With GGA-PBEsol, we obtain for trigonal C3CrTiW (P3m1) an average volume per atom of 9.5 Å^3/atom.